According to r²SCAN, Rb2K5BH4 in I-4m2 has a phonon-limited resistivity at 300 K along the best direction in r2SCAN of 8.57 μΩ cm, a ratio of the highest to the lowest resistivity by direction in r2SCAN of 58.46, a phonon-limited resistivity at 77 K by Ziman's formula in r2SCAN of 2.88 μΩ cm, a rise of the phonon-limited resistivity with temperature at 300 K in r2SCAN of 0.341 % per K, a Drude lifetime of the electrons at 300 K in r2SCAN of 42.6 fs and a plasma energy in r2SCAN of 3.00 eV.
At the HSE level, Ca4GeSeS4 in I4, no. 79 shows a computed band gap of 2.70 eV.
According to r²SCAN+rVV10, Li2CuAs in F-43m, no. 216 has a density of 4.89 g/cm³, an energy above competing phases of 39 meV/atom and a cohesive energy of 3.14 eV/atom.
According to HSE, (NH4)3Ga2(PO4)3 in C2/c, no. 15 has a computed least direct gap of 6.24 eV.
According to HSE, Hg2GeS4 in I-42m, no. 121 has a computed band gap of 2.06 eV.
According to GGA-PBE, TaWSe2S2 in P-6m2, no. 187 has a net moment of 0.00 μB per atom.
According to r²SCAN, MoSi2-type OsAl2 has an energy of formation of -0.63 eV per atom.
At the r²SCAN level, the PrPd6Si4 (30-31) surface in P-6m2, no. 187 shows a surface energy of 1.33 J/m².
According to r²SCAN+rVV10, from the optical spectrum, CaRh2Si2 in I4/mmm, no. 139 has a plasma energy of the free electrons of 4.63 eV.
At the r²SCAN level, AuZn4Ga4 in I4/mmm, no. 139 shows a mean absorption of a small sphere in water from 700 to 1350 nm of 0.9 μm² per μm³ and a mean absorption of a small sphere in water from 400 to 700 nm of 4.1 μm² per μm³.
Experiment gives SnO2 (tetragonal, P42/mnm) a formation enthalpy of -577.63 kJ/mol (298 K). According to r²SCAN, alpha-PbO2-type SnO2 in Pbcn has an energy of formation of -1.85 eV per atom.
At the r²SCAN+rVV10 level, CuGeSiP3 in Cc, no. 9 shows a volume of 18.3 Å³ per atom.